{"formula": "Ag2InGaSe2Te2", "sg": "C2", "case": "Br substituting for Se, 1 in 8", "xc": "DFT-LDA", "calculated occupied-unoccupied gap [eV]": 0.000}
{"formula": "Cu2FeSiSe4", "sg": "Fmm2", "xc": "DFT (PBEsol)", "calculated occupied-unoccupied gap [eV]": 0.097}
{"formula": "PbRb₂O₃", "sg": "Pnma", "case": "Ga dopant on a Pb site, substituted fraction x = 1/4", "xc": "HSE06 hybrid DFT", "calculated occupied-unoccupied gap [eV]": 1.274, "net μ_spin per cell [μ_B]": 1, "largest atomic spin magnetic moment [μ_B]": 0.817}
{"formula": "Pt₄S₃Se₄Te", "sg": "P1", "case": "N dopant on a S site (site 2 of 3), substituted fraction x = 1/6", "xc": "r²SCAN+D3(BJ)", "calculated occupied-unoccupied gap [eV]": 0.000}
{"formula": "Mo₂W₂S₃Te₅", "sg": "P3m1", "xc": "r²SCAN0", "calculated occupied-unoccupied gap [eV]": 0.188}
{"formula": "ZrBr₂I₂", "sg": "P1̄", "case": "Ta dopant on a Zr site, substituted fraction x = 1/6", "xc": "HSE06+D3(BJ)", "calculated occupied-unoccupied gap [eV]": 1.478, "net μ_spin per cell [μ_B]": 1, "largest atomic spin magnetic moment [μ_B]": 0.731}
{"formula": "In3Ga5P7Sb", "sg": "Pm", "case": "Al substituting for In (site 2 of 3), 1 in 6", "xc": "DFT-LDA", "calculated occupied-unoccupied gap [eV]": 0.000}
{"formula": "Bi₂In₂Ca", "sg": "P6₃/mmc", "case": "Ta dopant on a Ca site, substituted fraction x = 1/6", "xc": "mBEEF", "remark": "doubtful: the moment doesn't fit the electron count, so bands are partly filled on this k-mesh", "calculated occupied-unoccupied gap [eV]": 0.000}
{"formula": "Ga₅InBAs₇", "sg": "R3m", "case": "Be dopant on a Ga site (site 3 of 5), 20% Be-doped", "xc": "HSE06 hybrid DFT", "calculated occupied-unoccupied gap [eV]": 0.000}
{"formula": "MnLi₂TeO₆", "sg": "C2", "case": "neutral Te antisite on the Li site (6-fold site), 30 atoms per supercell", "xc": "RS-DDH", "calculated occupied-unoccupied gap [eV]": 2.431, "net μ_spin per cell [μ_B]": 10, "largest atomic spin magnetic moment [μ_B]": 3.699}
{"formula": "rock-salt tin telluride", "sg": "Fm3̄m", "xc": "HSE06 hybrid DFT", "remark": "doubtful: the cells may differ in a second way, such as a distortion that only some of them made, so their differences needn't come from the stated change", "calculated occupied-unoccupied gap [eV]": 0.107}
{"formula": "AlGa₃TeSe₃", "sg": "P3m1", "case": "neutral vacant Al site (next to 1 Ga and 3 Te), 64 atoms per supercell", "xc": "GAM", "remark": "doubtful: the moment doesn't fit the electron count, so bands are partly filled on this k-mesh", "calculated occupied-unoccupied gap [eV]": 0.000}
{"formula": "Si₂GeSn", "sg": "P3̄m1", "case": "Bi dopant on a Ge site, substituted fraction x = 1/8", "xc": "LAK", "calculated occupied-unoccupied gap [eV]": 0.000}
{"formula": "In3Ga5As8", "sg": "Fmm2", "case": "neutral Ga-on-In antisite (site 2 of 2), 32-atom cell", "xc": "DFT-LDA", "calculated occupied-unoccupied gap [eV]": 0.000}
{"formula": "InPdZrLi", "sg": "F4̄3m", "case": "neutral Zr antisite on the Li site, 32 atoms per supercell", "xc": "HSE12", "calculated occupied-unoccupied gap [eV]": 0.095, "net μ_spin per cell [μ_B]": 3, "largest atomic spin magnetic moment [μ_B]": 1.262}
{"formula": "rock-salt cadmium sulfide", "sg": "Fm3̄m", "case": "Se dopant on a Cd site, substituted fraction x = 1/27", "xc": "BLYP", "calculated occupied-unoccupied gap [eV]": 0.025}
{"formula": "AlIn₅P₄Sb₂", "sg": "Pmm2", "case": "neutral vacant P site (site 1 of 3), 24 atoms per supercell", "xc": "r²SCAN+D3(BJ)", "calculated occupied-unoccupied gap [eV]": 0.000}
{"formula": "silver indium selenide", "sg": "R3̄m", "case": "As dopant on an Ag site, substituted fraction x = 1/13", "xc": "r2SCAN meta-GGA", "calculated occupied-unoccupied gap [eV]": 0.000}
{"formula": "manganese pyrovanadate", "sg": "P1̄", "case": "neutral vacant vanadium site, 66 atoms per supercell", "xc": "DFT (PBEsol)", "calculated occupied-unoccupied gap [eV]": 0.024}
{"formula": "Cd2Zn2S3Te", "sg": "P3m1", "case": "Se substituting for Te (next to 1 Cd and 3 Zn), 1 in 6", "xc": "HISS", "calculated occupied-unoccupied gap [eV]": 0.757}
{"formula": "SO3", "sg": "P21/c", "case": "Nb substituting for S, 1 in 8", "xc": "DD-RSH-CAM", "calculated occupied-unoccupied gap [eV]": 7.099, "net μ_spin per cell [μ_B]": 1, "largest atomic spin magnetic moment [μ_B]": 0.789}
{"formula": "Si", "sg": "Ia-3", "case": "Ni substituting for Si, 1 in 64", "xc": "rVV10", "calculated occupied-unoccupied gap [eV]": 0.000}
{"formula": "HZO", "sg": "I4₁md", "case": "neutral vacant Hf site, 48 atoms per supercell", "xc": "PBE0-1/3", "calculated occupied-unoccupied gap [eV]": 3.936, "net μ_spin per cell [μ_B]": 4, "largest atomic spin magnetic moment [μ_B]": 0.845}
{"formula": "In₇P₂As₂Sb₃", "sg": "R3m", "case": "Ga dopant on an In site (site 6 of 7), 3.57% Ga-doped", "xc": "HISS", "calculated occupied-unoccupied gap [eV]": 0.179}
{"formula": "Ga3Al3P4As2", "sg": "P3m1", "case": "neutral P vacancy (site 1 of 4), 48-atom cell", "xc": "DD-RSH-CAM", "calculated occupied-unoccupied gap [eV]": 0.000}
{"formula": "InGa3As3Sb", "sg": "P3m1", "case": "Ge substituting for As (next to 3 Ga and 1 In), 1 in 12", "xc": "SOGGA", "calculated occupied-unoccupied gap [eV]": 0.000}
{"formula": "In₄NP₃", "sg": "Amm2", "case": "Si dopant on an In site (next to 4 P), substituted fraction x = 1/16", "xc": "HSE06 hybrid DFT", "calculated occupied-unoccupied gap [eV]": 0.000}
{"formula": "RbSO4F", "sg": "P-1", "case": "N substituting for O (site 4 of 4), 1 in 16", "xc": "PBE0", "calculated occupied-unoccupied gap [eV]": 4.796, "net μ_spin per cell [μ_B]": 1, "largest atomic spin magnetic moment [μ_B]": 0.489}
{"formula": "pseudowollastonite-type strontium metasilicate", "case": "Ag dopant on a Sr site (site 2 of 2), substituted fraction x = 1/6", "xc": "DD-RSH-CAM", "calculated occupied-unoccupied gap [eV]": 5.369, "net μ_spin per cell [μ_B]": 1, "largest atomic spin magnetic moment [μ_B]": 0.654}
{"formula": "Cd3HgTe4", "sg": "Amm2", "case": "In substituting for Hg, 1 in 4", "xc": "DFT-LDA", "calculated occupied-unoccupied gap [eV]": 0.000}
{"formula": "GaSnCsF₆", "sg": "P1", "case": "neutral vacant F site (site 6 of 6), 27 atoms per supercell", "xc": "DD-r²SCANH", "calculated occupied-unoccupied gap [eV]": 4.149, "net μ_spin per cell [μ_B]": 1, "largest atomic spin magnetic moment [μ_B]": 0.138}
{"formula": "β-V₂BaP₄O₁₄", "case": "Sn dopant on a vanadium site, substituted fraction x = 1/4", "xc": "HSE06 hybrid DFT", "calculated occupied-unoccupied gap [eV]": 0.899, "net μ_spin per cell [μ_B]": 7, "largest atomic spin magnetic moment [μ_B]": 2.407}